When In₃CuSb₃ (Fmm2, #42) is calculated with PET-OMat-S (machine-learned potential) (remark: doubtful: it relaxed to a cell whose proportions differ from the given one's by over 8%), the ΔEf is 0.15 eV atom⁻¹.
When Hg₄S₂SeTe (P4̄m2, #115) is calculated with revTPSS, the ΔEf is -0.09 eV atom⁻¹.
We ran TM on Ca₃Sc₃Si₂TaO₁₄ (P321, #150) (remark: doubtful: it includes the strain energy of another functional's geometry) and found that its ΔEf is -3.23 eV atom⁻¹.
We ran revTPSS on Ni₂HfY (P4/mmm, #123) (remark: doubtful: it includes the strain energy of another functional's geometry) and found that its ΔEf is -0.38 eV atom⁻¹.
When Ni₃FeCo₂ (P4/mmm, #123) is calculated with DFT (LDA), the ΔEf is 0.00 eV atom⁻¹.
We ran MACE-MPA-0 (machine-learned potential) on HgNi₇ (Fm3̄m, #225) and found that its ΔEf is 0.18 eV atom⁻¹.
When CdBa₂As₂ (Ibam, #72) is calculated with MS0 (remark: doubtful: it includes the strain energy of another functional's geometry), the ΔEf is -1.01 eV atom⁻¹.
We ran DFT (PBEsol) on Sc₂YSi₄ (Immm, #71) and found that its ΔEf is -0.82 eV atom⁻¹.
When Sn₂CaSrO₆ (P4/mmm, #123) is calculated with DFT (r2SCAN), the ΔEf is -2.42 eV atom⁻¹.
When Al₄Co₃Ru (P4/mmm, #123) is calculated with DFT (PBEsol), the ΔEf is -0.64 eV atom⁻¹.
When Hf₂Cr₂C₃ (R3m, #160) is calculated with MACE-MPA-0 (machine-learned potential), the ΔEf is -0.41 eV atom⁻¹.
When ScAg2InS4 (P2/m) is calculated with DFT (PBEsol), the ΔEf is -0.77 eV atom⁻¹.